Computed values

With r²SCAN ΔSCF on r²SCAN+rVV10 geometries, we obtain for a surface O atom (bonded to 3 La, and to C of the adsorbate; 0.5 Å above the adsorbate-free surface's top heavy atom) beside intact adsorbed acetic acid on bare hexagonal La2O3(0001) (coverage 0.83 per nm²) (remark: its lab check passed, but had no case like this; the substrate's O line converged slowly; at best metastable, as a reacted form is lower) an O 1s core-level shift excluding final-state screening, relative to the same line of the substrate of 1.17 eV.
Calculations on an O atom (in HO2; bonded to O, and to Ti of the surface; accepting an H bond from O) of the adsorbed product of the step OH* + H2O2 → OOH* + H2O on hydroxylated anatase TiO2(001), with 4.7 terminal OH per nm² (coverage 0.78 per nm²) with r²SCAN ΔSCF on r²SCAN+rVV10 geometries (remark: not checked against measurements; the real surface's full reconstruction is left out; the product may have lower forms) yield an O 1s initial-state CLS relative to the O bonded to H and O in the free H$_2$O$_2$ molecule of 0.43 eV.